| Crystal | Space group | Theory | Result |
|---|---|---|---|
| tetragonal Ni₅Pd₄ | I4/mmm, No. 139 | r²SCAN | interband contribution to ε_2 at 3 eV 10; interband contribution to ε_2 at 5 eV 4.9 |
| tetragonal BaPd₆As₂ | P4/mmm, No. 123 | r²SCAN | interband contribution to ε_2 at 0.5 eV 47; interband contribution to ε_2 at 0.75 eV 50; interband contribution to ε_2 at 1 eV 36; interband contribution to ε_2 at 1.25 eV 29; interband contribution to ε_2 at 1.5 eV 28; interband contribution to ε_2 at 2 eV 20 |